## HgPbO3 [R3c]
TM results
volume: 14 Å³ per atom